{"compound": "Sc5GeTe5", "space_group": "C2/m", "method": "r2SCAN+rVV10", "density [g/cm³]": 5.39, "energy above competing phases [meV/atom]": 17, "cohesive energy [eV/atom]": 4.78, "states at Fermi level [per eV per atom]": 0.27}